Computed values

Crystal, Case, Functional, Remark, Core-level Zr 3d5/2 binding-energy shift (relative to the substrate's own line) [eV]
hydroxylated monoclinic ZrO₂(1̄11) surface (4.5 bridging OH/nm²), "surface Zr atom (bonded to 6 O, and to O of the adsorbate; 1.6 Å below the adsorbate-free surface's top heavy atom) beside intact adsorbed MeCHO, coverage 0.75 per nm²", HSE06 ΔSCF on r²SCAN+rVV10 geometries, "its lab check passed, but had no case like this; a bond of the surface opens; less sure for a transition metal in a compound", -0.04